Crystal  Symmetry  System  Theory  Remark  Result
CaLu2O4  Pnma  (201) surface  r²SCAN+rVV10  may be polar  surface energy 1.58 J/m²
L12 Ni₃Ge  -  -  PBEsol  -  bulk modulus 219 GPa